Computed values

r2SCAN gives SrYNi2As2 (space group P-3m1) an electrons per atom (filled shells, Y 4d) of 2.1, an electrons per atom (filled shells, Ni 3d) of 9.0, a band centre from the Fermi level (filled shells, Ni 3d) of -1.51 eV, an electrons per atom (filled shells, As 4s) of 1.6, a band centre from the Fermi level (filled shells, As 4s) of -11.30 eV and an electrons per atom (filled shells, As 4p) of 4.2. r2SCAN gives cubic AgInPdPt (space group F-43m, no. 216) an electrons per atom (filled shells, Pd 4d) of 9.4, a band centre from the Fermi level (filled shells, Pd 4d) of -2.77 eV, an electrons per atom (filled shells, Pt 5d) of 9.2, a band centre from the Fermi level (filled shells, Pt 5d) of -2.98 eV, an electrons per atom (filled shells, Ag 4d) of 9.8 and a band centre from the Fermi level (filled shells, Ag 4d) of -4.71 eV. r2SCAN predicts that PdRuO4 (space group P21/c) has an electrons per atom (filled shells, Pd 4d) of 7.9, a band centre from the valence band top (filled shells, Pd 4d) of -4.35 eV, an electrons per atom (filled shells, Ru 4d) of 5.8, a band centre from the valence band top (filled shells, Ru 4d) of -3.50 eV, an electrons per atom (filled shells, O 2p) of 4.8 and a band centre from the valence band top (filled shells, O 2p) of -4.36 eV. r2SCAN predicts that orthorhombic Ge2LaPt (space group Cmcm, no. 63) has an electrons per atom (filled shells, La 5d) of 2.1, a band centre from the Fermi level (filled shells, La 5d) of -2.65 eV, an electrons per atom (filled shells, La 4f) of 0.2, a band centre from the Fermi level (filled shells, La 4f) of -1.86 eV, an electrons per atom (filled shells, Pt 5d) of 8.9 and a band centre from the Fermi level (filled shells, Pt 5d) of -4.13 eV. r2SCAN+rVV10 gives triclinic C20H24N2O10 (space group P-1, no. 2) an electrons per atom (filled shells, N 2p) of 3.7 and a band centre from the valence band top (filled shells, N 2p) of -7.38 eV. r2SCAN predicts that V3Cr3B4 (space group Amm2) has an electrons per atom (filled shells, V 3d) of 3.9, a band centre from the Fermi level (filled shells, V 3d) of -2.58 eV, an electrons per atom (filled shells, Cr 3d) of 5.2, a band centre from the Fermi level (filled shells, Cr 3d) of -2.81 eV, an electrons per atom (filled shells, B 2p) of 2.6 and a band centre from the Fermi level (filled shells, B 2p) of -4.50 eV. r2SCAN gives trigonal Al3Ge2O14SbSr3 (space group P321, no. 150) an electrons per atom (filled shells, Al 3p) of 0.7, a band centre from the valence band top (filled shells, Al 3p) of -3.15 eV, an electrons per atom (filled shells, Ge 4s) of 0.5, a band centre from the valence band top (filled shells, Ge 4s) of -6.82 eV, an electrons per atom (filled shells, Ge 4p) of 1.0 and a band centre from the valence band top (filled shells, Ge 4p) of -3.76 eV. r2SCAN+rVV10 predicts that triclinic C15H9F5N2O2 (space group P-1, no. 2) has an electrons per atom (filled shells, N 2p) of 3.7, a band centre from the valence band top (filled shells, N 2p) of -5.72 eV, an electrons per atom (filled shells, F 2p) of 5.2 and a band centre from the valence band top (filled shells, F 2p) of -6.56 eV.